Simulation summary

PET-MAD-S 1.6 (machine-learned potential) run on HfTeCl2 (R3m) (remark: without LO-TO splitting) finished: top optical phonon = 328 cm⁻¹
r2SCAN+D3(BJ) run on PdSrF₆ (Fm3̄m, no. 225), under biaxial strain of +3% in the (001) plane finished: static permittivity = 4.9
r2SCAN-L run on RhNaCs₂F₆ (Fm3̄m, no. 225) finished: energy of formation = -2.56 eV per atom
vdW-DF3-opt1 run on Mg3Pb3Se5Te (P3m1) finished: energy of formation = -0.74 eV per atom
PBEsol run on AlGa₄As₅ (I4̄, no. 82) finished: calculated smallest direct gap = 0.731 eV [lab value: Al0.2Ga0.8As (alloy, F-43m): band gap = 1.76 eV (film, low temperature, -400 mV bias, photocurrent onset)]
PBEsol run on PtCuAl2 (Cmme) finished: elastic Debye temperature = 391.0 K
HISS run on SnTiS₂Se₂ (Pm, no. 6), pressurized to 6 GPa finished: calculated band gap = 0.00 eV
r²SCAN run on Ga₅IrLa (P4/mmm, no. 123), using the LaCoGa₅ cell parameters finished: density of states within about 0.2 eV of the Fermi level = 0.276 states/eV per atom
optB88-vdW run on Ca4TaNbN6 (C2) finished: energy of formation = -1.52 eV per atom
WC run on Al₂In₂N₃As (C2, no. 5) finished: volume = 15.4 Å³ per atom
HSE06+BSE run on AuCa₂O₂Cl (R3̄m, no. 166) finished: binding energy of the lowest direct exciton = 0.910 eV, energy of the lowest bright exciton = 3.318 eV, refractive index at 589 nm with excitons = 2.171
r²SCAN run on strontium thioaluminate (I422, no. 97) finished: bulk modulus = 40 GPa
MACE-MPA-0 (machine-learned potential) run on Hg₃ZnS₄ (R3m, no. 160) finished: elastic constant C44 = 14.93 GPa, Poisson's ratio (Hill average) = 0.352, longitudinal speed of sound in a polycrystal = 3.359 km/s, transverse speed of sound in a polycrystal = 1.604 km/s, elastic Debye temperature = 182.9 K
HSE06 run on Ni₂PtTi (P4/mmm, no. 123) finished: density of states within about 0.2 eV of the Fermi level = 0.191 states/eV per atom, mean Fermi velocity = 3.744 10⁵ m/s, shear modulus (Hill average) = 113.8 GPa, Young's modulus (Hill average) = 292.9 GPa, elastic constant C11 = 343.0 GPa, elastic constant C12 = 181.9 GPa
r²SCAN run on Ga₂B₄As₃Sb₃ (P3m1, no. 156) finished: lowest optical phonon at the zone centre (negative if imaginary) = 50.58 cm⁻¹
HSE06 run on tungsten diarsenide (C2/m, no. 12), under biaxial strain of +0.5% in the (001) plane finished: calculated band gap = 0.00 eV